{"formula": "amorphous Ga2O3", "case": "Ga atom (bonded to 5 O; 3.24 Å from the defect) at an O vacancy holding one H (charge -1; as H on metal; the missing O was bonded to 4 Ga; nearest metals Ga at 1.2 Å, Ga at 1.5 Å, Ga at 3.2 Å, Ga at 3.4 Å and Ga at 3.4 Å)", "xc": "HSE06 on r2SCAN geometries", "remark": "such values missed their lab check; a learned potential made the glass; metals trap two of the electrons, and in HSE06 such forms are almost never as stable as charge +1", "C_Q(⁷¹Ga) [MHz]": 19.3}
{"formula": "amorphous In-Ga oxide (In:Ga = 3:1)", "case": "Ga atom (bonded to 4 O; 2.40 Å from the defect) at an O vacancy (charge +2; the missing O was bonded to 2 In and 1 Ga; nearest metals In at 2.1 Å, Ga at 2.4 Å, In at 2.8 Å, In at 3.1 Å and In at 3.5 Å)", "xc": "LAK on r2SCAN geometries", "remark": "such values missed their lab check; a learned potential made the glass; includes a lasting rearrangement of the glass", "C_Q(⁷¹Ga) [MHz]": 18.1}